According to DFT-r2SCAN, CsAlTe2 (C2/c) has an E_form of -1.02 eV/atom. At the r2SCAN+rVV10 level, KHf2Se4 (#63) shows an average volume per atom of 28.7 Å³/atom. At the r2SCAN+rVV10 level, LiMg6InTe8 (Imm2) shows an average volume per atom of 33.2 Å³/atom. At the r2SCAN+U level, NaCrGe2O6 (#15) (remark: the magnetic order is undecided) shows a magnetic moment of 0.30 Bohr magnetons per atom.